Calculated properties

According to PBEsol on r2SCAN geometries, vacancy-assisted potassium migration in scandium trialuminide (Al$_3$Sc) in Pm-3m (substitutional on the Al site, paired with V_Al) (remark: the same calculation in r2SCAN missed its lab check) has an activation energy of diffusion at a fixed vacancy concentration of 0.80 eV.
At the DFT (r2SCAN) level, vacancy-assisted hafnium migration in molybdenum monophosphide (MoP) in P-6m2 (substitutional on the Mo site, paired with V_Mo) (remark: this method missed its lab check; a structure wasn't relaxed in its final electronic state; a saddle isn't fully relaxed) shows an activation energy of diffusion at a fixed vacancy concentration of 3.97 eV.
At the PBEsol on r2SCAN geometries level, vacancy-assisted gallium migration in tantalum disilicide (TaSi$_2$) in P6$_2$22 (substitutional on the Si site, paired with V_Si) (remark: the same calculation in r2SCAN missed its lab check) shows an activation energy of diffusion at a fixed vacancy concentration of 0.75 eV.
At the DFT (r2SCAN) level, vacancy-assisted bismuth migration in vanadium(III) nitride (VN) in P-6m2 (substitutional on the N site, paired with V_N) (remark: this method missed its lab check; a structure wasn't relaxed in its final electronic state; an upper bound) shows an activation energy of diffusion at a fixed vacancy concentration of 3.30 eV.
At the DFT (r2SCAN) level, vacancy-assisted cobalt migration in IrAl in Pm-3m (substitutional on the Ir site, paired with V_Ir) (remark: this method missed its lab check; the ideal crystal is unstable in this method; may not be converged with the cell's size; an upper bound) shows an activation energy of diffusion at a fixed vacancy concentration of 5.06 eV.
At the RPBE on r2SCAN geometries level, vacancy-assisted tantalum migration in Nb$_4$N$_3$ in I4/mmm (substitutional on the Nb site, paired with V_Nb) (remark: the same calculation in r2SCAN missed its lab check) shows an activation energy of diffusion at a fixed vacancy concentration of 3.24 eV.
At the RPBE on r2SCAN geometries level, vacancy-assisted yttrium migration in hafnium(IV) carbide (HfC) in Fm-3m (substitutional on the Hf site, paired with V_Hf) (remark: the same calculation in r2SCAN missed its lab check; a lower path may be missing) shows an activation energy of diffusion at a fixed vacancy concentration of 4.24 eV.
According to DFT (r2SCAN), Sn migration by the vacancy mechanism in MoC in P-6m2 (on Mo's site, paired with a vacancy of Mo) (remark: this method missed its lab check) has an activation energy of diffusion at a fixed vacancy concentration of 2.58 eV.
At the RPBE on r2SCAN geometries level, vacancy-assisted iron migration in OsAl in Pm-3m (substitutional on the Al site, paired with V_Al) (remark: the same calculation in r2SCAN missed its lab check) shows an activation energy of diffusion at a fixed vacancy concentration of 4.09 eV.
According to optB86b-vdW on r2SCAN geometries, vacancy-assisted sodium migration in dinickel silicide (Ni$_2$Si) in Pnma (Ni-substitutional, in a pair with V_Ni, axes chosen so that c > a > b) (remark: the same calculation in r2SCAN missed its lab check) has an activation energy of diffusion at a fixed vacancy concentration of 1.14 eV.
According to RPBE on r2SCAN geometries, Pd migration by the vacancy mechanism in AuAl2 in Fm-3m (on Al's site, paired with a vacancy of Al) (remark: the same calculation in r2SCAN missed its lab check) has an activation energy of diffusion at a fixed vacancy concentration of 0.63 eV.
At the RPBE on r2SCAN geometries level, Co migration by the vacancy mechanism in TiSi2 in Cmcm (on Ti's site, paired with a vacancy of Ti, axes a < c < b) (remark: the same calculation in r2SCAN missed its lab check; an upper bound; a lower path may be missing) shows an activation energy of diffusion at a fixed vacancy concentration of 3.54 eV.
At the PBEsol on r2SCAN geometries level, Rh migration by the vacancy mechanism in V2AlC in P63/mmc (on Al's site, paired with a vacancy of Al) (remark: the same calculation in r2SCAN missed its lab check) shows an activation energy of diffusion at a fixed vacancy concentration of 1.09 eV.
At the DFT (r2SCAN) level, Li migration by the vacancy mechanism in V2N in P-31m (on V's site, paired with a vacancy of V) (remark: this method missed its lab check; a structure wasn't relaxed in its final electronic state) shows an activation energy of diffusion at a fixed vacancy concentration of 2.45 eV.
According to DFT (r2SCAN), Na migration by the vacancy mechanism in RuTi in Pm-3m (on Ti's site, paired with a vacancy of Ti) (remark: this method missed its lab check; may not be converged with the cell's size; an upper bound) has an activation energy of diffusion at a fixed vacancy concentration of 2.85 eV.
According to DFT (r2SCAN), vacancy-assisted indium migration in pentatitanium trisilicide (Ti$_5$Si$_3$) in P6$_3$/mcm (substitutional on the Ti site, paired with V_Ti) (remark: this method missed its lab check; an upper bound) has an activation energy of diffusion at a fixed vacancy concentration of 2.47 eV.
At the RPBE on r2SCAN geometries level, vacancy-assisted germanium migration in niobium(III) nitride (NbN) in P-6m2 (substitutional on the Nb site, paired with V_Nb) (remark: the same calculation in r2SCAN missed its lab check) shows an activation energy of diffusion at a fixed vacancy concentration of 2.00 eV.
At the RPBE on r2SCAN geometries level, vacancy-assisted niobium migration in ruthenium monoaluminide (RuAl) in Pm-3m (substitutional on the Al site, paired with V_Al) (remark: the same calculation in r2SCAN missed its lab check; the vacancy wasn't relaxed in its final electronic state) shows an activation energy of diffusion at a fixed vacancy concentration of 3.44 eV.
According to RPBE on r2SCAN geometries, vacancy-assisted antimony migration in Ru$_2$Al$_3$ in I4/mmm (starting from Sb_Ru + V_Ru, lowest-energy pair with Sb moved to the Al site) (remark: the same calculation in r2SCAN missed its lab check; an upper bound) has an activation energy of diffusion at a fixed vacancy concentration of 2.74 eV.
At the DFT (r2SCAN) level, vacancy-assisted iridium migration in trinickel silicide (Ni$_3$Si) in Pm-3m (substitutional on the Ni site, paired with V_Ni) (remark: this method missed its lab check) shows an activation energy of diffusion at a fixed vacancy concentration of 1.27 eV.
At the DFT (r2SCAN) level, vacancy-assisted palladium migration in zirconium(III) nitride (ZrN) in Fm-3m (substitutional on the N site, paired with V_N) (remark: this method missed its lab check) shows an activation energy of diffusion at a fixed vacancy concentration of 3.35 eV.
According to RPBE on r2SCAN geometries, vacancy-assisted calcium migration in tantalum diboride (TaB$_2$) in P6/mmm (substitutional on the Ta site, paired with V_Ta) (remark: the same calculation in r2SCAN missed its lab check) has an activation energy of diffusion at a fixed vacancy concentration of 6.19 eV.
According to DFT (r2SCAN), vacancy-assisted indium migration in platinum dialuminide (PtAl$_2$) in Fm-3m (substitutional on the Al site, paired with V_Al) (remark: this method missed its lab check) has an activation energy of diffusion at a fixed vacancy concentration of 0.82 eV.
At the RPBE on r2SCAN geometries level, vacancy-assisted germanium migration in niobium subnitride (Nb$_2$N) in P-31m (substitutional on the Nb site, paired with V_Nb) (remark: the same calculation in r2SCAN missed its lab check) shows an activation energy of diffusion at a fixed vacancy concentration of 2.37 eV.
At the optB86b-vdW on r2SCAN geometries level, vacancy-assisted yttrium migration in niobium diboride (NbB$_2$) in P6/mmm (substitutional on the Nb site, paired with V_Nb) (remark: the same calculation in r2SCAN missed its lab check) shows an activation energy of diffusion at a fixed vacancy concentration of 5.95 eV.
At the RPBE on r2SCAN geometries level, Ti migration by the vacancy mechanism in RuSi in Pm-3m (on Si's site, paired with a vacancy of Si) (remark: the same calculation in r2SCAN missed its lab check) shows an activation energy of diffusion at a fixed vacancy concentration of 3.45 eV.
According to DFT (r2SCAN), vacancy-assisted iridium migration in niobium trialuminide (NbAl$_3$) in I4/mmm (substitutional on the Al site, paired with V_Al) (remark: this method missed its lab check) has an activation energy of diffusion at a fixed vacancy concentration of 1.93 eV.
According to optB86b-vdW on r2SCAN geometries, vacancy-assisted manganese migration in columbium carbide (NbC) in Fm-3m (substitutional on the Nb site, paired with V_Nb) (remark: the same calculation in r2SCAN missed its lab check) has an activation energy of diffusion at a fixed vacancy concentration of 4.25 eV.
At the optB86b-vdW on r2SCAN geometries level, vacancy-assisted bismuth migration in Ti$_2$AlN in P6$_3$/mmc (substitutional on the Al site, paired with V_Al) (remark: the same calculation in r2SCAN missed its lab check) shows an activation energy of diffusion at a fixed vacancy concentration of 0.29 eV.
At the RPBE on r2SCAN geometries level, vacancy-assisted silver migration in Mo$_3$Al in Pm-3n (substitutional on the Mo site, paired with V_Mo) (remark: the same calculation in r2SCAN missed its lab check; an upper bound) shows an activation energy of diffusion at a fixed vacancy concentration of 2.17 eV.
According to DFT (r2SCAN), Sb migration by the vacancy mechanism in NiAl in Pm-3m (starting from Sb on Ni's site and a vacancy of Ni, whose lowest pair has Sb moved to Al's site) (remark: this method missed its lab check; may not be converged with the cell's size; an upper bound) has an activation energy of diffusion at a fixed vacancy concentration of 1.84 eV.
At the optB86b-vdW on r2SCAN geometries level, vacancy-assisted hafnium migration in rhodium monosilicide (RhSi) in Pnma (Rh-substitutional, in a pair with V_Rh, axes chosen so that c > a > b) (remark: the same calculation in r2SCAN missed its lab check; may not be converged with the cell's size; an upper bound) shows an activation energy of diffusion at a fixed vacancy concentration of 2.39 eV.